Within r²SCAN-L, PdPt$_3$Sn$_8$ in Pm$\bar{3}$m is found to have an alloy formation enthalpy from the Fm$\bar{3}$m parent compounds PtSn$_2$ and PdSn$_2$ of 2.826 meV per atom.